{"compound": "cubic diamond (C)", "system": "S–vacancy pair, q = 0", "method": "DFT (r2SCAN)", "remark": "such values missed their lab check; one k-point can split like atoms by about 0.3 eV", "mean initial-state C 1s binding energy shift of 6 atoms at 1.9 Å from the defect centre, relative to the pristine crystal [eV]": -0.27, "mean initial-state C 1s binding energy shift of 9 atoms at 2.7 Å from the defect centre, relative to the pristine crystal [eV]": -0.13, "mean initial-state C 1s binding energy shift of 2 atoms at 3.1 Å from the defect centre, relative to the pristine crystal [eV]": 0.22}
{"compound": "4H-CSi", "system": "native C interstitial paired with substitutional Ti on the Si site, 4H, Q = 0, Si–C bonds of 1.88–1.89 Å (4 bonds) at the Si site and 1.89 Å (4 bonds) at the C site", "method": "DFT (r2SCAN)", "remark": "such values missed their lab check", "initial-state chemical shift of the carbon 1s binding energy for one atom 1.0 Å from the centre of the defect, referenced to the perfect lattice [eV]": 0.80, "initial-state chemical shift of the carbon 1s binding energy for one atom 1.4 Å from the centre of the defect, referenced to the perfect lattice [eV]": -0.03, "mean initial-state C 1s binding energy shift of 2 atoms at 2.2 Å from the defect centre, relative to the pristine crystal [eV]": -0.57, "initial-state chemical shift of the silicon 2p binding energy for one atom 2.7 Å from the centre of the defect, referenced to the perfect lattice [eV]": -0.37, "initial-state chemical shift of the carbon 1s binding energy for one atom 2.8 Å from the centre of the defect, referenced to the perfect lattice [eV]": -0.94, "mean initial-state Si 2p binding energy shift of 2 atoms at 2.8 Å from the defect centre, relative to the pristine crystal [eV]": -0.03}